## HfCuGe2 in P4/nmm, r2SCAN structure
r²SCAN + Boltzmann transport with a constant relaxation time results
remark: this method missed its lab check on Hall coefficients for a constant mean free path
ordinary weak-field Hall coefficient at 295 K (negative if electron-like) (field along a): 4.17 ×10⁻¹⁰ m³/C
ordinary weak-field Hall coefficient at 295 K (negative if electron-like) (field along c): 0.278 ×10⁻¹⁰ m³/C
ordinary weak-field Hall coefficient at 295 K (negative if electron-like) (averaged over directions): 2.88 ×10⁻¹⁰ m³/C

## strontium platinum silicide SrPtSi in P2₁3, r2SCAN structure
PBEsol + Boltzmann transport with a constant relaxation time results
remark: the same calculation in r2SCAN missed its lab check on Hall coefficients for a constant mean free path
ordinary weak-field Hall coefficient at 295 K (negative if electron-like): 11.5 ×10⁻¹⁰ m³/C

## hafnium rhodium germanide HfRhGe in Pnma, r2SCAN structure, axes b < a < c
HSE06 + Boltzmann transport with a constant mean free path results
remark: the same calculation in r2SCAN missed its lab check
ordinary weak-field Hall coefficient at 295 K (negative if electron-like) (field along a): -1.62 ×10⁻¹⁰ m³/C
ordinary weak-field Hall coefficient at 295 K (negative if electron-like) (field along b): 2.31 ×10⁻¹⁰ m³/C
ordinary weak-field Hall coefficient at 295 K (negative if electron-like) (field along c): 1.17 ×10⁻¹⁰ m³/C
ordinary weak-field Hall coefficient at 295 K (negative if electron-like) (averaged over directions): 0.618 ×10⁻¹⁰ m³/C

## intermetallic SrPdTl₂ in Cmcm, r2SCAN structure, axes a < c < b
HSE06 + Boltzmann transport with a constant mean free path results
remark: the same calculation in r2SCAN missed its lab check; a component's sign depends on the scattering that is assumed
ordinary weak-field Hall coefficient at 295 K (negative if electron-like) (field along a): -2.74 ×10⁻¹⁰ m³/C
ordinary weak-field Hall coefficient at 295 K (negative if electron-like) (field along b): 0.202 ×10⁻¹⁰ m³/C
ordinary weak-field Hall coefficient at 295 K (negative if electron-like) (field along c): -1.24 ×10⁻¹⁰ m³/C
ordinary weak-field Hall coefficient at 295 K (negative if electron-like) (averaged over directions): -1.26 ×10⁻¹⁰ m³/C

## copper selenide CuSe₂ in Pnnm, r2SCAN structure, axes c < a < b
r²SCAN + Boltzmann transport with a constant relaxation time results
remark: this method missed its lab check on Hall coefficients for a constant mean free path
ordinary weak-field Hall coefficient at 295 K (negative if electron-like) (field along a): 1.52 ×10⁻¹⁰ m³/C
ordinary weak-field Hall coefficient at 295 K (negative if electron-like) (field along b): 2.50 ×10⁻¹⁰ m³/C
ordinary weak-field Hall coefficient at 295 K (negative if electron-like) (field along c): 3.60 ×10⁻¹⁰ m³/C
ordinary weak-field Hall coefficient at 295 K (negative if electron-like) (averaged over directions): 2.54 ×10⁻¹⁰ m³/C

## rhodium bismuth sulfide Rh₃Bi₂S₂ in C2/m, r2SCAN structure, axes c < b < a
LAK + Boltzmann transport with a constant relaxation time results
remark: the same calculation in r2SCAN missed its lab check on Hall coefficients for a constant mean free path; a component's sign depends on the scattering that is assumed; so anisotropic that a polycrystal's value can lie far from the mean
ordinary weak-field Hall coefficient at 295 K (negative if electron-like) (averaged over directions): -1.41 ×10⁻¹⁰ m³/C

## rock-salt ScSe in Fm-3m, r2SCAN structure
LAK + Boltzmann transport with a constant mean free path results
remark: the same calculation in r2SCAN missed its lab check; the lattice has imaginary phonons at 295 K in one or more functionals
ordinary weak-field Hall coefficient at 295 K (negative if electron-like): -1.98 ×10⁻¹⁰ m³/C

## scandium iridium boride ScIr₃B₄ in P6₃/m, r2SCAN structure
HSE06 + Boltzmann transport with a constant mean free path results
remark: the same calculation in r2SCAN missed its lab check
ordinary weak-field Hall coefficient at 295 K (negative if electron-like) (field along a): 38.3 ×10⁻¹⁰ m³/C
ordinary weak-field Hall coefficient at 295 K (negative if electron-like) (field along c): 18.1 ×10⁻¹⁰ m³/C
ordinary weak-field Hall coefficient at 295 K (negative if electron-like) (averaged over directions): 31.6 ×10⁻¹⁰ m³/C

## molybdenum arsenide Mo₅As₄ in I4/m, r2SCAN structure
HSE06 + Boltzmann transport with a constant mean free path results
remark: the same calculation in r2SCAN missed its lab check; a component's sign depends on the scattering that is assumed; so anisotropic that a polycrystal's value can lie far from the mean
ordinary weak-field Hall coefficient at 295 K (negative if electron-like) (field along a): -3.11 ×10⁻¹⁰ m³/C
ordinary weak-field Hall coefficient at 295 K (negative if electron-like) (field along c): 6.04 ×10⁻¹⁰ m³/C
ordinary weak-field Hall coefficient at 295 K (negative if electron-like) (averaged over directions): -0.059 ×10⁻¹⁰ m³/C

## BaIr2Si2 in P21/c, r2SCAN structure, axes b < c < a
PBEsol + Boltzmann transport with a constant relaxation time results
remark: the same calculation in r2SCAN missed its lab check on Hall coefficients for a constant mean free path; so anisotropic that a polycrystal's value can lie far from the mean
ordinary weak-field Hall coefficient at 295 K (negative if electron-like) (averaged over directions): 1.63 ×10⁻¹⁰ m³/C

## barium palladium phosphide BaPd₂P₄ in I4/mmm, r2SCAN structure
r²SCAN + Boltzmann transport with a constant mean free path results
remark: this method missed its lab check
ordinary weak-field Hall coefficient at 295 K (negative if electron-like) (field along a): 11.0 ×10⁻¹⁰ m³/C
ordinary weak-field Hall coefficient at 295 K (negative if electron-like) (field along c): 17.7 ×10⁻¹⁰ m³/C
ordinary weak-field Hall coefficient at 295 K (negative if electron-like) (averaged over directions): 13.2 ×10⁻¹⁰ m³/C

## C11b MoGe₂, r2SCAN structure
HSE06 + Boltzmann transport with a constant relaxation time results
remark: the same calculation in r2SCAN missed its lab check on Hall coefficients for a constant mean free path; the mean Hall coefficient's sign depends on the scattering that is assumed
ordinary weak-field Hall coefficient at 295 K (negative if electron-like) (field along a): -11.6 ×10⁻¹⁰ m³/C
ordinary weak-field Hall coefficient at 295 K (negative if electron-like) (field along c): 91.8 ×10⁻¹⁰ m³/C
ordinary weak-field Hall coefficient at 295 K (negative if electron-like) (averaged over directions): 22.9 ×10⁻¹⁰ m³/C